When KHI2 (I4/mcm) is calculated with PBEsol (remark: doubtful), the effective mass of electrons is 0.29 m₀. When the (110) RhPt2Al3 surface (P4/mmm) (film thickness 4.1 Å) is calculated with r2SCAN, the calculated energy band gap is 0.00 eV. When MgAl2GeN4 (I-42m) is calculated with PET-OMat-S (machine-learned potential), the Voigt–Reuss–Hill shear modulus is 101.6 GPa, the Young's modulus E in the Hill approximation is 253.9 GPa, the single-crystal elastic constant C11 is 259.5 GPa, the single-crystal elastic constant C12 is 115.0 GPa, the single-crystal elastic constant C13 is 136.2 GPa and the single-crystal elastic constant C33 is 231.5 GPa. We ran r²SCAN+D3(BJ)-ATM on Ba6PdAg5 (C2/m) and found that its D(E) averaged from about 0.4 eV below to about 0.4 eV above E_F is 0.756 states/eV per atom. When Mg7In2Ga2 (C2/m) is calculated with r²SCAN+SOC, the D(E) averaged from about 0.4 eV below to about 0.4 eV above E_F is 0.334 states/eV per atom. We ran PBEsol+DMFT on neutral iron on the platinum site (next to 4 Fe, 4 Ni and 4 Pt) in FePt4Ni3 (P4mm) (32-atom supercell) and found that its largest lasting magnetic moment of any d shell in the paramagnetic regime is 2.705 Bohr magnetons and its largest instantaneous d-electron local moment is 2.890 Bohr magnetons. When BaMg6Ag3Au (P-6m2) is calculated with LDA (remark: doubtful: it includes the strain energy of another functional's geometry), the formation enthalpy is -0.31 eV/atom. When neutral tellurium on the zinc site (site 2 of 5) in ordered ZnS0.6Te0.4 (Cm) (30 atoms per supercell, pure elements as reference) is calculated with PBEsol, the formation energy E_f is 2.97 eV. When the (110) ZrTi2V2N5 surface (I4/mmm) (film thickness 6.4 Å) is calculated with r²SCAN+rVV10, the D(E) averaged from about 0.2 eV below to about 0.2 eV above E_F is 0.313 states/eV per atom and the highest spin moment of any atom is 1.523 Bohr magnetons. When a two-dimensional crystal of CaO4Cl2 (Ccce) (2-layer slab) is calculated with HSE06+D3, the E_vac − E_CBM is 0.89 eV. We ran HSE06 on a magnesium substitutional on calcium in triclinic CaGe2O5 (1/4 substitution) and found that its lattice constant a is 5.345 angstrom, its unit-cell parameter b is 5.537 angstrom, its lattice parameter c is 6.897 angstrom, its mean distance between the dopant and its 8 nearest neighbours is 2.440 angstrom and its volume change per atom is -2.280 %. We ran r2SCAN on Ba3SrCa2Pd3Ag3 (C2) and found that its formation enthalpy is -0.43 eV/atom. We ran PET-OMat-S (machine-learned potential) on the (010) Co5NiGa6 surface (Cmmm) (film thickness 18.1 Å) and found that its surface energy σ is 1.23 J m-2. When Nb3Co8Al (Pmmm) is calculated with PBEsol, the lattice constant a is 3.509 angstrom, the unit-cell parameter b is 3.653 angstrom, the lattice parameter c is 11.17 angstrom, the ρ_calc is 9.015 g/cm^3, the average nearest-neighbor distance is 2.504 angstrom and the mean Nb–neighbor distance (12 nearest neighbors) is 2.568 angstrom. We ran HSE06 on the (100) surface of Au5Zn2Ga2 (C2/m) (13.8 Å film) and found that its work function Φ is 4.43 eV. When a film with its surfaces parallel to the (10-10) planes of CsVMo2O8 (approx. thickness 15 Å, Cr instead of the outermost Mo) is calculated with HSE06, the ionization potential (IP) is 5.03 eV. We ran r2SCAN on MgAu2Sn (Fm-3m) and found that its D(E) averaged from about 0.2 eV below to about 0.2 eV above E_F is 0.261 states/eV per atom and its Fermi velocity averaged over the Fermi surface is 11.79 10⁵ m/s. When a silicon substitutional on aluminum in MnAl2 (Fddd) (25% Si doping) is calculated with v2-sregTM (remark: doubtful: the cells may differ in a second way, such as a distortion that only some of them made, so their differences needn't come from the stated change), the D(E) averaged from about 0.4 eV below to about 0.4 eV above E_F is 0.483 states/eV per atom, the spin polarisation of the electronic states near the Fermi level is -12.06 %, the cell spin magnetic moment is 3.282 Bohr magnetons and the highest spin moment of any atom is 1.874 Bohr magnetons. When the (110) M-type gadolinium orthotantalate surface (C2/c) (film thickness 14.4 Å) is calculated with r2SCAN, the ionization potential (IP) is 5.41 eV. We ran HSE06 on Y3Zn (Cmmm) and found that its calculated energy band gap is 0.00 eV. We ran HSE06 on the (110) surface of PdNi4 (I4/m) (4.0 Å film) (remark: doubtful: it includes the strain energy of another functional's geometry) and found that its surface energy σ is 1.71 J m-2. When the (100) ZrNi2Al5 surface (I4/mmm) (film thickness 10.0 Å) is calculated with r²SCAN+SOC, the work function Φ is 4.42 eV. We ran PBEsol on Hg2Zn2SeTe3 (P1) and found that its V/N is 29.8 A^3/atom. We ran r2SCAN on Ti2CdAu (P21/m) and found that its mean Ti–neighbor distance (9 nearest neighbors) is 2.857 angstrom.